Simulation summary

PBEsol+DMFT gives InFe3Ir4O14 (R-3m) (remark: not the ground state) a largest lasting moment of a d shell in the paramagnet of 4.749 μB and a largest instantaneous moment of a d shell of 4.777 μB.

DFT (PBEsol) predicts that the (100) surface of AlB2As3 (I-4m2) (7.1 Å film) has a surface energy of 1.0 J/m2.

DFT (PBEsol) predicts that HfIrCoAl (F-43m) has an elastic constant C12 of 167.9 GPa, an elastic constant C44 of 106.7 GPa, a largest spin moment on one atom of 0.934 μB, a Poisson's ratio (Hill average) of 0.322, a longitudinal speed of sound in a polycrystal of 4.929 km/s and a transverse speed of sound in a polycrystal of 2.525 km/s.

DFT (PBEsol) predicts that Mn_Zr (6-fold site) in Zr3AlC2 MAX phase (P6_3/mmc) (site fraction 1/18) has a substitution energy of 3.9 eV.

MEAM (force field) predicts that FeCo4Ni3 (11-20) (R3m) (slab thickness = 6.1 Å) has a surface energy of 2.1 J/m2.

r2SCAN meta-GGA predicts that the (11-20) surface of Y2TeS (R3m) (5.9 Å film) has a mean distance to the nearest neighbour of 2.752 Å, a distance between the film's outermost nuclei of 4.685 Å and a shortest distance between two atoms of 2.629 Å.

HSE06 hybrid DFT gives alpha-dimagnesium tricarbide (001) (slab thickness = 7.4 Å) a computed band gap of 1.8 eV.

rev-vdW-DF2 predicts that neutral V_W in W4Mo (I4/m) (25-atom supercell) has a density of states within about 0.4 eV of the Fermi level of 0.538 states/eV per atom.